Computed values

NiPd4Al (Cmmm) by DFT (r2SCAN) → total magnetic moment per atom 0.0 μB/atom